Calculated properties

Nb_In in cubic indium monophosphide (#216) (charge +2, atom: In with 4 P at 2.54 to 2.66 Å, 4.2 Å from the defect) was studied in DFT-r2SCAN, where its net Bader charge on In in the ground state equals 0.83 e and its Δq_Bader(In) relative to the pristine bulk equals 0.01 e.